{"formula": "CH3CH2CH2C(ads) → CH3CH2CHC(ads) + H(ads) on the Rh(211) surface", "xc": "non-spin-polarized r2SCAN+rVV10//rev-vdW-DF2", "remark": "the same calculation in rev-vdW-DF2 missed its lab check; these minima needn't be the lowest", "forward barrier from the local minimum just before the transition state [eV]": 0.525, "reverse barrier from the local minimum just after the transition state [eV]": 0.643}